DFT results

CuS (#164) | r²SCAN+rVV10 | magnetic moment: 0.00 Bohr magnetons per atom
ZrTi₂Mo₂N₅ (#12) | r2SCAN meta-GGA | magnetic moment: 0.00 Bohr magnetons per atom
CaIr₃ (#194) | r2SCAN meta-GGA | magnetic moment: 0.00 Bohr magnetons per atom
MoSbO5 (Cc) | r²SCAN+rVV10 | magnetic moment: 0.00 Bohr magnetons per atom
NiO (P63/mmc) | r²SCAN+U | magnetic moment: 0.00 Bohr magnetons per atom
ZnAl₂GeSe₆ (#33) | r²SCAN+rVV10 | magnetic moment: 0.00 Bohr magnetons per atom
CoSc₂VN₄ (#31) | r2SCAN meta-GGA | magnetic moment: 0.00 Bohr magnetons per atom
ScMoO2 (P63/mmc) | r2SCAN meta-GGA | magnetic moment: 0.00 Bohr magnetons per atom
InAlAs2 (Pna21) | r²SCAN+rVV10 | magnetic moment: 0.00 Bohr magnetons per atom
CuPdO₂ (#53) | r²SCAN+U+rVV10 | magnetic moment: 0.00 Bohr magnetons per atom
ordered Zr₀.₅Ti₀.₅CrGe (#129) | r2SCAN meta-GGA | magnetic moment: 0.00 Bohr magnetons per atom
Ti2Ni3Bi3 (Imm2) | r²SCAN+rVV10 | magnetic moment: 0.00 Bohr magnetons per atom
Cd7Cr22S40 (C2) | r2SCAN meta-GGA | magnetic moment: 0.96 Bohr magnetons per atom
MgGaIrO₅ (#2) | r2SCAN meta-GGA | magnetic moment: 0.00 Bohr magnetons per atom
Hf₂Ni₉Sn (#164) | DFT (PBEsol) | magnetic moment: 0.00 Bohr magnetons per atom
Hg₃AsSe₄I (#186) | r²SCAN+rVV10 | magnetic moment: 0.00 Bohr magnetons per atom
Pt₂IrO₆ (#58) | r2SCAN meta-GGA (remark: the magnetic order is undecided) | magnetic moment: 0.00 Bohr magnetons per atom
Co₄H (#221) | r2SCAN meta-GGA | magnetic moment: 1.38 Bohr magnetons per atom
ordered RhAs₀.₈P₀.₂ (#123) | r²SCAN+rVV10 | magnetic moment: 0.00 Bohr magnetons per atom
TiVO₄(NO₃) (#44) | r²SCAN+rVV10 | magnetic moment: 0.00 Bohr magnetons per atom
ordered AgHg₀.₅Zn₀.₅Br₂ (#121) | r2SCAN meta-GGA | magnetic moment: 0.00 Bohr magnetons per atom
CsCe(BO₃)(CO₃) (#9) | r²SCAN+rVV10 | magnetic moment: 0.00 Bohr magnetons per atom
Nb₁₁O₁₃ (#123) | r2SCAN meta-GGA | magnetic moment: 0.00 Bohr magnetons per atom
BiCu4O4 (P1) | r²SCAN+rVV10 | magnetic moment: 0.00 Bohr magnetons per atom
CuTaWO₇ (#4) | r²SCAN+rVV10 | magnetic moment: 0.00 Bohr magnetons per atom
Th3Mo2Os5 (P4/mmm) | r2SCAN meta-GGA | magnetic moment: 0.00 Bohr magnetons per atom
Fe₅Si₃ (#141) | r2SCAN meta-GGA | magnetic moment: 0.52 Bohr magnetons per atom; vs observed: Fe5Si3 (D8_8 (Mn5Si3 type), P63/mcm): saturation moment per atom = 0.606 μB (0 K)
ZrSn2Se6 (C2/c) | r²SCAN+rVV10 | magnetic moment: 0.00 Bohr magnetons per atom
LiSr₆Ca₄Cr₆O₂₆ (#147) | r2SCAN meta-GGA (remark: the magnetic order is undecided) | magnetic moment: 0.12 Bohr magnetons per atom
MgPd₅P₄ (#140) | r²SCAN+rVV10 | magnetic moment: 0.00 Bohr magnetons per atom
Zr₃MoN₆ (#31) | r2SCAN meta-GGA | magnetic moment: 0.00 Bohr magnetons per atom
Ni₇B (#148) | r2SCAN meta-GGA | magnetic moment: 0.32 Bohr magnetons per atom